{"formula": "PbS4Sn2Zn", "sg": "Cm", "xc": "HSE", "mean atomic volume [A^3/atom]": 25.8}